Simulation summary

amorphous InGaZnO4 with 6.9×10¹⁴ OH/cm², reaction [C4H9S]* + Ru(tmm)(CO)3 → [C4H9S]Ru(tmm)(CO)2* + CO (Ru(tmm)(CO)3 = tricarbonyl(trimethylenemethane)ruthenium) at a full inhibitor layer of butanethiol (bound by BuSH + OH* → C4H9S* + H2O; 5.2 per nm²), 1.16 nm² supercell, gas pressure 10 Pa by transition-state theory on r2SCAN+rVV10 (remark: not checked against measurements; a higher saddle may lie on the way; from a constrained structure, not a true saddle; one patch of a glass that a learned potential made; the slab has a lower form; with estimated vibrations) => Arrhenius activation energy Ea with the adsorbed state as initial state, T = 250 °C 2.90 eV, log10(ν / s⁻¹) of the reaction out of the adsorbed state at 250 °C 12.9, log10(k/s⁻¹) from the adsorbed state at 250 °C -15.0, base-10 logarithm of the reverse rate coefficient in s⁻¹ at 250 °C 12.4, log10 of the reaction probability per surface collision at 250 °C -28.4
bare W(110), reaction AlMe3 → AlMe2* + Me* (AlMe3 = trimethylaluminium) at a full inhibitor layer of aniline (bound by aniline → C6H6N* + ½ H2; 2.0 per nm²), less one molecule per cell,, 1.48 nm² cell, gas at 10 Pa by transition-state theory on r2SCAN+rVV10 (remark: not checked against measurements; with estimated vibrations) => Arrhenius activation energy Ea with the adsorbed state as initial state, T = 250 °C 0.19 eV, log10(ν / s⁻¹) of the reaction out of the adsorbed state at 250 °C 13.1, log10(k/s⁻¹) from the adsorbed state at 250 °C 11.3, base-10 logarithm of the reverse rate coefficient in s⁻¹ at 250 °C 5.9, log10 of the reaction probability per surface collision at 250 °C 0.0
a-Si3N4 with 4.3 NH2/nm² and 4.3 NH/nm², reaction N-H* + Ru(EtCp)(dmpd) → N-Ru(EtCp)* + Hdmpd (Ru(EtCp)(dmpd) = (2,4-dimethylpentadienyl)(ethylcyclopentadienyl)ruthenium) at a full inhibitor layer of acetic acid (bound by AcOH + NH2* → C2H3O2* + NH3; 4.3 per nm²), less one molecule per cell,, 1.16 nm² supercell, gas pressure 10 Pa by transition-state theory on ωB97M-V//r2SCAN+rVV10 (remark: not checked against measurements; from a constrained structure, not a true saddle; its edge-sharing tetrahedra may be unusually reactive; one patch of a glass that a learned potential made; the slab has a lower form; with estimated vibrations) => Arrhenius activation energy Ea with the adsorbed state as initial state, T = 250 °C 3.12 eV, log10(k/s⁻¹) from the adsorbed state at 250 °C -15.7, base-10 logarithm of the reverse rate coefficient in s⁻¹ at 250 °C 7.1, log10 of the reaction probability per surface collision at 250 °C -24.6
clean Cu(111) surface, reaction [C6H5S]* + HfCl4 → Cl* + [C6H5S]HfCl3 at a full inhibitor layer of benzenethiol (bound by PhSH → C6H5S* + ½ H2; 5.4 per nm²), 1.48 nm² supercell, gas pressure 10 Pa by transition-state theory on optB88-vdW//r2SCAN+rVV10 (remark: not checked against measurements; a higher saddle may lie on the way; an inhibitor lifts off the surface, over an unknown barrier; from a constrained structure, not a true saddle; with estimated vibrations) => Arrhenius activation energy Ea with the adsorbed state as initial state, T = 250 °C 0.95 eV, log10(k/s⁻¹) from the adsorbed state at 250 °C 3.6, base-10 logarithm of the reverse rate coefficient in s⁻¹ at 250 °C 10.1, log10 of the reaction probability per surface collision at 250 °C -9.3
hydroxylated m-ZrO2(-111) with 4.5 bridging OH/nm², reaction O-H* + MoO2Cl2 → O-MoO2Cl* + HCl at a full inhibitor layer of bis(dimethylamino)dimethylsilane (bound by SiMe2(NMe2)2 + H* → SiC4H12N* + C2H7N; 2.3 per nm²), 1.33 nm² supercell, gas pressure 10 Pa by transition-state theory on r2SCAN+rVV10 (remark: not checked against measurements; an unconfirmed saddle; the reference layer relaxed to a lower form; with estimated vibrations) => Arrhenius activation energy Ea with the adsorbed state as initial state, T = 400 °C 1.74 eV, log10(ν / s⁻¹) of the reaction out of the adsorbed state at 400 °C 11.0, log10(k/s⁻¹) from the adsorbed state at 400 °C -2.1, log10 of the reaction probability per surface collision at 400 °C -16.9
amorphous SiO2 with 4.1×10¹⁴ OH/cm², reaction OH* + imidazole → N2C3H3* + H2O, 1.45 nm² supercell, gas pressure 10 Pa by transition-state theory on optB88-vdW//r2SCAN+rVV10 (remark: r2SCAN+rVV10 missed its lab check on sticking probabilities; one patch of a glass that a learned potential made; the adsorbed and transition states count from slightly different forms of the surface; the reference surface relaxed to a lower form; the slab has a lower form) => Arrhenius activation energy Ea with the adsorbed state as initial state, T = 250 °C 2.03 eV, log10(k/s⁻¹) from the adsorbed state at 250 °C -8.2
bare Ru(0001), reaction Ru(EtCp)(dmpd) → C14H19Ru* + H* (by C-H scission; Ru(EtCp)(dmpd) = (2,4-dimethylpentadienyl)(ethylcyclopentadienyl)ruthenium) at a full inhibitor layer of bis(dimethylamino)dimethylsilane (bound by SiMe2(NMe2)2 → SiC6H17N2* + ½ H2; 1.9 per nm²), 1.57 nm² cell, gas at 10 Pa by transition-state theory on r2SCAN+rVV10 (remark: not checked against measurements; an unconfirmed saddle; the inhibitors move aside, over an unknown barrier; with estimated vibrations) => Arrhenius activation energy Ea with the adsorbed state as initial state, T = 250 °C 0.88 eV, log10(ν / s⁻¹) of the reaction out of the adsorbed state at 250 °C 14.0, log10(k/s⁻¹) from the adsorbed state at 250 °C 5.5, base-10 logarithm of the reverse rate coefficient in s⁻¹ at 250 °C 6.1, log10 of the reaction probability per surface collision at 250 °C -6.6
amorphous HfO2 with 6.7×10¹⁴ OH/cm², reaction [C4H10O3P]H* + HfI4 → [C4H10O3P]HfI3* + HI at a full inhibitor layer of butylphosphonic acid (bound by BuPO3H2 + OH* → PC4H10O3* + H2O; 3.3 per nm²), 1.19 nm² supercell, gas pressure 10 Pa by transition-state theory on rev-vdW-DF2//r2SCAN+rVV10 (remark: not checked against measurements; from a constrained structure, not a true saddle; one patch of a glass that a learned potential made; the top may be a constrained point on the way into the layer; with estimated vibrations) => Arrhenius activation energy Ea with the adsorbed state as initial state, T = 250 °C 0.37 eV, log10(k/s⁻¹) from the adsorbed state at 250 °C 8.5, base-10 logarithm of the reverse rate coefficient in s⁻¹ at 250 °C 8.4, log10 of the reaction probability per surface collision at 250 °C -5.3
amorphous Ta2O5 with 4.7×10¹⁴ OH/cm², reaction C5H7O2* + H2O → Hacac + OH* at a full inhibitor layer of acetylacetone (enol) (bound by Hacac + OH* → C5H7O2* + H2O; 3.1 per nm²), 1.27 nm² supercell, gas pressure 10 Pa by transition-state theory on rev-vdW-DF2//r2SCAN+rVV10 (remark: r2SCAN+rVV10 missed its lab check on layers' densities and losses; one patch of a glass that a learned potential made; the slab has a lower form; the top comes before the co-reactant splits; with estimated vibrations) => Arrhenius activation energy Ea with the adsorbed state as initial state, T = 250 °C 0.41 eV, log10(k/s⁻¹) from the adsorbed state at 250 °C 8.1, base-10 logarithm of the reverse rate coefficient in s⁻¹ at 250 °C 9.9, log10 of the reaction probability per surface collision at 250 °C -4.7
amorphous Al2O3 with 7.2×10¹⁴ OH/cm², reaction O-H* + MoOCl4 → O-MoOCl3* + HCl at a full inhibitor layer of acetic acid (bound by AcOH + OH* → C2H3O2* + H2O; 5.4 per nm²), less one molecule per cell,, 1.11 nm² supercell, gas pressure 10 Pa by transition-state theory on HSE06-D3(BJ)//r2SCAN+rVV10 (remark: not checked against measurements; a surface atom is drawn up, over an unknown barrier; an unconfirmed saddle; one patch of a glass that a learned potential made; the reference layer relaxed to a lower form; the slab has a lower form; with estimated vibrations) => Arrhenius activation energy Ea with the adsorbed state as initial state, T = 400 °C 1.82 eV, log10(k/s⁻¹) from the adsorbed state at 400 °C -0.4, base-10 logarithm of the reverse rate coefficient in s⁻¹ at 400 °C 10.3, log10 of the reaction probability per surface collision at 400 °C -9.4
bare TiN(100), reaction Ru(tmm)(CO)3 → Ru(tmm)(CO)2* + CO* (Ru(tmm)(CO)3 = tricarbonyl(trimethylenemethane)ruthenium) at a full inhibitor layer of pyridine (bound by pyridine → C5H4N* + ½ H2; 4.5 per nm²), less one molecule per cell,, 1.78 nm² cell, gas at 10 Pa by transition-state theory on optB88-vdW//r2SCAN+rVV10 (remark: not checked against measurements; with estimated vibrations) => Arrhenius activation energy Ea with the adsorbed state as initial state, T = 250 °C 1.73 eV, log10(k/s⁻¹) from the adsorbed state at 250 °C -5.4, base-10 logarithm of the reverse rate coefficient in s⁻¹ at 250 °C 1.1, log10 of the forward rate per site in s⁻¹ at 250 °C, ignoring the reverse reaction -14.1
clean Mo(110) surface, reaction [C4H10O3P]* + Mo(PhEt)2 → [C4H10O3P]Mo(PhEt)* + PhEt (Mo(PhEt)2 = bis(ethylbenzene)molybdenum) at a full inhibitor layer of butylphosphonic acid (bound by BuPO3H2 → PC4H10O3* + ½ H2; 5.9 per nm²), 1.54 nm² supercell, gas pressure 10 Pa by transition-state theory on r2SCAN+rVV10 (remark: not checked against measurements; a structure isn't fully relaxed; from a constrained structure, not a true saddle; with estimated vibrations) => Arrhenius activation energy Ea with the adsorbed state as initial state, T = 250 °C 7.43 eV, log10(ν / s⁻¹) of the reaction out of the adsorbed state at 250 °C 12.5, log10(k/s⁻¹) from the adsorbed state at 250 °C -59.1, log10 of the reaction probability per surface collision at 250 °C -73.6